Calculated properties

When a Si atom (in Cl2HSi; bonded to H and 2 Cl, and to O of the surface) of the adsorbed product of the step O-H* + SiHCl3 → O-SiHCl2* + HCl on α-cristobalite SiO2(101) with 4.9 single silanols per nm² (coverage 0.61 per nm²) is calculated with HSE06 ΔSCF on r2SCAN+rVV10 geometries (remark: not checked against measurements; the product may have lower forms), the Si 2p3/2 core-electron binding energy shift (ΔCEBE) from Si attached to H and 3 Cl in gaseous SiHCl3 is -0.22 eV.